optB88-vdW run on TaWN2 (Pc) (remark: doubtful: it includes the strain energy of another functional's geometry) finished: formation energy referenced to the I41md phases of WN and TaN = -4.026 meV atom⁻¹